Calculations on Na6I5Br in C2/m with r²SCAN+rVV10 yield a formation energy of -1.52 eV atom⁻¹.
With r2SCAN meta-GGA, we obtain for LaNb2Ga2 in I4/mmm a formation energy of -0.38 eV atom⁻¹.
With r2SCAN meta-GGA, we obtain for TiCoNiCu in F-43m a formation energy of -0.21 eV atom⁻¹.
Calculations on Sc8Te in I4/mmm with r2SCAN meta-GGA yield a formation energy of -0.17 eV atom⁻¹.
With r2SCAN meta-GGA, we obtain for Th5AsS4 in Immm a formation energy of -1.95 eV atom⁻¹.
With r2SCAN meta-GGA, we obtain for Cr3Co5 in Cmmm a formation energy of 0.17 eV atom⁻¹.
Calculations on ZnGaAlTe2Se2 in C2 with r²SCAN+rVV10 yield a formation energy of -0.66 eV atom⁻¹.
With r²SCAN+U, we obtain for Sr4LaMn5O15 in P-1 a formation energy of -2.63 eV atom⁻¹.
With r2SCAN meta-GGA, we obtain for TlIn(SeO4)2 in C2/m a formation energy of -1.02 eV atom⁻¹.
Calculations on C17H15BrO2S in P-1 with r²SCAN+rVV10 yield a formation energy of -0.10 eV atom⁻¹.
With r2SCAN meta-GGA, we obtain for Zr6PtSn in Pm-3 a formation energy of -0.51 eV atom⁻¹.
With r²SCAN+U+rVV10, we obtain for Ag3Co2Br8 in C2/m a formation energy of -0.47 eV atom⁻¹.
With r²SCAN+rVV10, we obtain for Cd4MnTe5 in I-4 a formation energy of -0.52 eV atom⁻¹.
Calculations on MgPd3Au in C2/c with r2SCAN meta-GGA yield a formation energy of -0.43 eV atom⁻¹.
Calculations on SrCa2SnO in P4/mmm with r2SCAN meta-GGA yield a formation energy of -1.74 eV atom⁻¹.
Calculations on SrEuH2Br2 in P4mm with r2SCAN meta-GGA yield a formation energy of -1.58 eV atom⁻¹.